{"formula": "ordered W0.375Mo0.625", "sg": "Pmm2, no. 25", "case": "vanadium substitutional on Mo (site 3 of 5), substitution level 1/20", "xc": "DFT-r2SCAN", "energy of substitution [eV]": -0.49}